Computed values

Within HSE06 at r2SCAN's lattice, the Si_As–V_As pair in cubic GaAs (charge 0, C1 symmetry, local vibrational mode: the 2nd highest of 3) is found to have a harmonic wavenumber (64-site cell, one k-point) of 401 cm-1.
The band of the rock of CH3 bonded to O (2 modes per cell) at the reacting site before the step OMe* → O* + CH3* (earlier: OMe is adsorbed alone) on bare Ru(0001) (1.0 nm² cell) was studied in r2SCAN+rVV10 (remark: such values missed their lab check in r2SCAN+rVV10), where its harmonic wavenumber (intensity-weighted mean) equals 1155 cm-1 and its harmonic wavenumber with D in place of H equals 900 cm-1.
Within PBEsol at r2SCAN's lattice, Ta on Hf's site next to interstitial H in monoclinic HfO2 in P21/c (charge -1, C1 symmetry, local vibrational mode: the 2nd highest of 3) is found to have a harmonic wavenumber of 1252 cm-1.
Within r²SCAN, the C_As–Te_As pair in CuAu-type In0.5Ga0.5As (In and Ga in alternate (001) planes (the real alloy is mostly random), charge 0, Cs symmetry, local vibrational mode: the 3rd highest of 3) is found to have a harmonic wavenumber of 516 cm-1, a harmonic wavenumber (64-site cell, one k-point) of 504 cm-1 and a harmonic wavenumber (¹³C in place of ¹²C at the defect's C) of 496 cm-1.
The V_O–H_i pair in anatase TiO2 (charge +1, C2v symmetry, local vibrational mode: the 2nd highest of 2) was studied in PBEsol at r2SCAN's lattice (remark: the H fills the vacancy), where its harmonic wavenumber (72-site cell, one k-point) equals 1033 cm-1.
The band of the Si-O stretch of OH bonded to Si (2 modes per cell) at the reacting site before the step Mg-O-H* + Hf(NMe2)4 → Mg-O-Hf(NMe2)3* + HNMe2 (earlier: MgCp2 binds at O-H and loses Cp as CpH, then H2O replaces the grafted group's Cp with OH, releasing CpH) on α-cristobalite SiO2(101) with 4.9 single silanols per nm² (1.6 nm² cell) was studied in rev-vdW-DF2 (remark: such values missed their lab check in r2SCAN+rVV10; other bonds also changed, which the equation doesn't show), where its harmonic wavenumber (intensity-weighted mean) equals 869 cm-1.
Within HSE06 at r2SCAN's lattice, the Y_La–H_i pair in hexagonal La2O3 in P-3m1 (charge -1, Cs symmetry, local vibrational mode: the highest of 4) is found to have a harmonic wavenumber (70-site cell, one k-point) of 1038 cm-1.
The band of the antisymmetric Si-O stretch of O bonded to C and Si (one mode per cell) at the reacting site after the step N-H* + SiPh(OMe)3 → N-SiPh(OMe)2* + MeOH on β-phase Si3N4 (0001) surface with areal densities of 6.0 NH2/nm² and 6.0 NH/nm² (1.5 nm² supercell) was studied in PBEsol (remark: such values missed their lab check in r2SCAN+rVV10; the product may have lower forms), where its harmonic wavenumber equals 802 cm-1.
Within r2SCAN+rVV10, the band of the twist of NH2 bonded to N and Rh (mixed with the rock of NH2 bonded to N and Rh; one mode per cell) at the reacting site after the step N2H4 → NHNH2* + H* (N2H4 dissociates at a bond to H) on bare (111)-oriented Rh (1.0 nm² supercell) (remark: such values missed their lab check in r2SCAN+rVV10; the product may have lower forms) is found to have a harmonic wavenumber of 1222 cm-1 and a harmonic wavenumber with D in place of H of 927 cm-1.
The V_O–H_i pair in cubic Y2O3 (charge +1, C1 symmetry, local vibrational mode: the highest of 3) was studied in RPBE at r2SCAN's lattice (remark: the H fills the vacancy), where its harmonic wavenumber equals 1087 cm-1.
The C_Ge–N_Ge pair in diamond-cubic Ge in Fd-3m (at the measured lattice, charge -1, C3v symmetry, local vibrational mode: the highest of 3, 2-fold degenerate) was studied in HSE06 (remark: the cell may be too small), where its harmonic wavenumber (64-site cell, one k-point) equals 721 cm-1.
The C_Al–Mg_Al pair in alpha-Al2O3 (charge -1, C1 symmetry, local vibrational mode: the 2nd highest of 2) was studied in RPBE at r2SCAN's lattice (remark: its lab check passed, but had no case like this), where its harmonic wavenumber equals 1022 cm-1.
Within rev-vdW-DF2, the band of the Si-H stretch of SiH bonded to three Si (one mode per cell) at the reacting site after the step SiH3Cl(g) → SiH2Cl* + H* (at neighbouring atoms of two dimers in one row (bare Si and bare Ge)) on pristine Si(001)(2×1) (2.4 nm² supercell) (remark: the product may have lower forms) is found to have a harmonic wavenumber of 2071 cm-1.
The Si_In–V_In pair in bixbyite In2O3 in Ia-3 (charge -2, C1 symmetry, local vibrational mode: the 2nd highest of 4) was studied in r²SCAN (remark: its lab check passed, but had no case like this), where its harmonic wavenumber equals 856 cm-1 and its harmonic wavenumber (³⁰Si in place of ²⁸Si at the defect's Si) equals 852 cm-1.
The band of the wag of NH2 bonded to two Mo (one mode per cell) at the reacting site after the step NH3 → NH2* + H* (NH3 dissociates at a bond to H) on Mo(110)-(2×1)-O with O in threefold hollows at half-monolayer coverage (1.1 nm² supercell) was studied in rev-vdW-DF2 (remark: such values missed their lab check in r2SCAN+rVV10; the product may have lower forms), where its harmonic wavenumber equals 763 cm-1.
Within HSE06 at r2SCAN's lattice, Ag on Zn's site next to Si on Zn's site in wurtzite ZnO in P63mc (charge +2, C1 symmetry, local vibrational mode: the 3rd highest of 4) (remark: its lab check passed, but had no case like this) is found to have a harmonic wavenumber of 828 cm-1.
Within r2SCAN+rVV10, the band of the antisymmetric Ru-C stretch of CH bonded to two C and Ru (4 modes per cell) at the reacting site after the step RuCp2 → C10H9Ru* + H* (RuCp2 dissociates at a C-H bond of a ring) on Ir(111)-(2×2)-O (fcc hollow, 1/4 ML) (1.0 nm² supercell) (remark: such values missed their lab check in r2SCAN+rVV10; the product may have lower forms) is found to have a harmonic wavenumber (intensity-weighted mean) of 393 cm-1 and a harmonic wavenumber with D in place of H of 371 cm-1.
Within HSE06 at r2SCAN's lattice, the O_P–H_i pair in ZB InP (charge +2, Cs symmetry, local vibrational mode: the 3rd highest of 5, a bend or wag of H across its bond to O) (remark: the structure may be metastable in r2SCAN) is found to have a harmonic wavenumber (64-site cell, one k-point) of 586 cm-1.
Within r2SCAN+rVV10, the band of the Ga-O stretch of O bonded to Ga and W (one mode per cell) at the reacting site before the step O-H* + O-WF5* → (O)2WF4* + HF (earlier: WF6 binds at O-H and loses F as HF) on amorphous InGaZnO4 with 6.9 OH/nm² (1.2 nm² supercell) (remark: such values missed their lab check in r2SCAN+rVV10; one small patch, and a learned potential made the glass; less sure, as it couples to atoms that were held) is found to have a harmonic wavenumber of 457 cm-1.
Within HSE06 at r2SCAN's lattice, the Cl_Te–H_i pair in sphalerite ZnTe (charge 0, C2v symmetry, local vibrational mode: the highest of 4, an asymmetric Zn-H-Zn stretch) (remark: rough, as the stretch pulls hard on its neighbours) is found to have a harmonic wavenumber (64-site cell, one k-point) of 1491 cm-1.
C on O's site in MgO in Fm-3m (charge +4, C3v symmetry, local vibrational mode: the 2nd highest of 2, 2-fold degenerate) was studied in RPBE at r2SCAN's lattice (remark: its lab check passed, but had no case like this), where its harmonic wavenumber equals 844 cm-1.
Within HSE06 at r2SCAN's lattice, B on Ga's site next to Sn on Ga's site in wurtzite GaN in P63mc (charge +1, C1 symmetry, local vibrational mode: the highest of 7) (remark: may lie within the host's longitudinal optical band) is found to have a harmonic wavenumber of 794 cm-1.
Within PBEsol, the band of the Si-O stretch of OH bonded to Hf and Si (2 modes per cell) at the reacting site after the step O-H* + HfCl4 → O-HfCl3* + HCl on OH-terminated 4H-SiC(0001) (one OH per surface Si atom) (1.0 nm² supercell) (remark: an idealized termination; the product may have lower forms) is found to have a harmonic wavenumber (intensity-weighted mean) of 758 cm-1.
The band of the C-H stretch of CH bonded to two C and Ru (5 modes per cell) at the reacting site after the step RuCp2 → Ru(C5H5)* + C5H5* on bare Cu(111) (0.9 nm² cell) was studied in r2SCAN+rVV10 (remark: such values missed their lab check in r2SCAN+rVV10; the product may have lower forms), where its harmonic wavenumber (intensity-weighted mean) equals 3228 cm-1, its anharmonic wavenumber (Morse estimate) equals 3102 cm-1 and its harmonic wavenumber with D in place of H equals 2399 cm-1.
Within HSE06, the P_Se defect in 2H-WSe2 (2H polytype, at the measured lattice, charge -1, C3v symmetry, local vibrational mode: the 2nd highest of 2, 2-fold degenerate) is found to have a harmonic wavenumber of 345 cm-1.
The V_Se–H_i pair in zincblende ZnSe (charge -1, C2v symmetry, local vibrational mode: the 3rd highest of 3, a bend or wag of H across its bonds to Zn and Zn) was studied in PBEsol at r2SCAN's lattice (remark: the cell may be too small), where its harmonic wavenumber (64-site cell, one k-point) equals 543 cm-1.
The band of the bend of NH bonded to three Al (the highest in wavenumber of 4 such; one mode per cell) at the reacting site after the step N-H* + HfCl4 → N-HfCl3* + HCl on (10-10) surface of AlN with one NH2 group bonded to each outermost aluminum and one hydrogen atom to each outermost nitrogen (0.9 nm² supercell) was studied in HSE06-D3(BJ) (remark: the product may have lower forms), where its harmonic wavenumber equals 1100 cm-1.
The band of the rock of AsH2 bonded to Si (one mode per cell) at the reacting site after the step AsH3(g) → AsH2* + H* (at the two atoms of one dimer (bare Si and bare Si)) on clean Si0.25Ge0.75(001)-2×1 (2.5 nm² cell) was studied in r2SCAN+rVV10 (remark: the product may have lower forms), where its harmonic wavenumber equals 631 cm-1 and its harmonic wavenumber with D in place of H equals 462 cm-1.